DFT results

- CH2CCH2 adsorbed on Co(0001): detailed balance with unit sticking on rev-vdW-DF2 (remark: this method missed its lab check on binding energies; the program warned about an electronic state) log10 of the desorption rate constant in s⁻¹ (200 °C) -1.7, log10 of the desorption rate constant in s⁻¹ (300 °C) 1.6, log10 of the desorption rate constant in s⁻¹ (400 °C) 3.9
- monoclinic ZrO2 [P2_1/c, No. 14], oxygen-site carbon adjacent to an oxygen monovacancy, charge -1, spin 1/2, on the O site with 4 Zr at a mean 2.21 Å and the O site with 3 Zr at a mean 2.09 Å, about C1 symmetry, nucleus: Zr with 6 O at 2.04 to 2.28 Å, with the most spin: HSE (remark: not checked against measurements) quadrupole coupling eQVzz/h of ⁹¹Zr -49.9 MHz, field-gradient asymmetry η 0.69
- CaHg2 intermetallic [P6/mmm, No. 191], r2SCAN structure: r2SCAN + Boltzmann transport with a constant mean free path (remark: this method missed its lab check) ordinary weak-field Hall coefficient at 295 K (negative if electron-like) (field along a) 0.342 ×10⁻¹⁰ m³/C, ordinary weak-field Hall coefficient at 295 K (negative if electron-like) (field along c) 8.57 ×10⁻¹⁰ m³/C, ordinary weak-field Hall coefficient at 295 K (negative if electron-like) (averaged over directions) 3.08 ×10⁻¹⁰ m³/C
- β-Si3N4, silicon-site titanium, net spin 1 μB at charge -1 and 2 μB at charge -2: HISS mass-weighted displacement ΔQ between the charge states (-1/-2) 1.55 amu^½ Å, largest displacement of an atom between the charge states (-1/-2) 0.16 Å
- amorphous In-Ga-Zn oxide (In:Ga:Zn = 2:1:3), Ga atom (bonded to 5 O; to 4 O without the defect; 3.98 Å from the defect) at an O vacancy (charge +2; the missing O was bonded to 1 In and 2 Zn; nearest metals Zn at 2.2 Å, Zn at 2.3 Å, In at 2.4 Å, Zn at 3.1 Å and In at 3.1 Å): LAK on r2SCAN geometries (remark: such values missed their lab check; a learned potential made the glass) quadrupole coupling C_Q of ⁷¹Ga 14.4 MHz
- θ-CuAl2(001) slab with one Ti atom substituted at the Cu site 3.5 Å below its Al-terminated surface: RPBE on rescaled rev-vdW-DF2 geometries (remark: the same calculation in rev-vdW-DF2 missed its lab check on pure metals) substitution energy (Ti taken from solid Ti, Cu returned to solid Cu) 1.20 eV
- an isolated pair of neutral N and Sr atoms, lowest electronic state found, classical scattering by the repulsive part of the potential, by centre-of-mass energy: scalar-relativistic Hartree-Fock (remark: not checked against measurements) momentum-transfer cross section (at 100 eV) 2.61 Å², momentum-transfer cross section (at 300 eV) 1.54 Å², momentum-transfer cross section (at 1000 eV) 0.717 Å², momentum-transfer cross section (at 3000 eV) 0.313 Å²
- monoclinic HfO2 [P21/c], interstitial H next to interstitial H, charge 0: r²SCAN Bader charge of O (one atom 3.0 Å from the defect's centre) -1.36 e, Bader charge of Hf (one atom 3.0 Å from the defect's centre) 2.64 e, Bader charge of O (one atom 3.1 Å from the defect's centre) -1.36 e, Bader charge of Hf (mean over 2 atoms 3.2 Å from the defect's centre) 2.65 e, Bader charge of Hf (one atom 3.6 Å from the defect's centre) 2.64 e, Bader charge of Hf (one atom 4.3 Å from the defect's centre) 2.65 e
- gas-phase reaction ScCl2Br → ScCl2 + Br: PBE0-D3(BJ) (remark: not checked against measurements) bond dissociation enthalpy at 298 K 426.4 kJ/mol, reaction entropy at 298 K and 1 bar 126 J/(mol K)
- In2O3 in the amorphous state, O atom (bonded to 3 In; 3.86 Å from the defect) at an O vacancy holding one H (charge +1; as H on metal; the missing O was bonded to 3 In; nearest metals In at 2.1 Å, In at 2.3 Å, In at 3.1 Å, In at 3.7 Å and In at 3.9 Å): LAK on r2SCAN geometries (remark: such values missed their lab check; a learned potential made the glass; includes a lasting rearrangement of the glass) quadrupole coupling C_Q of ¹⁷O 3.62 MHz
- AlN(0001), with NH2 on three in four of the top Al atoms and NH3 on the rest, etch step *Al + *NH2 + HF(g) → *Al-F + NH3(g) (HF turning NH2 into NH3), 1.00 nm² cell: RPBE//r2SCAN+rVV10 (remark: not checked against measurements; a higher saddle may lie on the way; the polar slab has an unscreened field; the saddle covers only a later part of the step) activation barrier (from the start of the path) 2.00 eV, transition-state energy (relative to the separated reactants) 1.50 eV
- amorphous 3:1:1 indium-gallium-zinc oxide, In atom (bonded to 5 O; to 6 O without the defect; 2.39 Å from the defect) at an O vacancy (charge 0; the missing O was bonded to 3 In and 1 Ga; nearest metals Ga at 1.6 Å, In at 1.8 Å, In at 2.4 Å, In at 2.7 Å and In at 3.4 Å): r²SCAN (remark: such values missed their lab check, which had only other elements; a learned potential made the glass) quadrupole coupling C_Q of ¹¹⁵In -131 MHz, field-gradient asymmetry η 0.60